{"compound": "AuAsTe", "space_group": "C2/m", "method": "r2SCAN", "volume [Å³/atom]": 25.6}
{"compound": "Ca5PdAu4", "space_group": "P4/mmm", "system": "(110) surface, 5.0 Å film", "method": "HSE06", "density of states within about 0.2 eV of the Fermi level [states/eV per atom]": 0.474}
{"compound": "AuCoS2", "space_group": "P2/c", "method": "SCAN+rVV10", "calculated gap between filled and empty levels [eV]": 0.126}
{"compound": "β-polonium", "observed": "band gap = 0 eV (β, simple rhombohedral, metallic, no gap)", "method": "TASK", "calculated band gap [eV]": 0.00}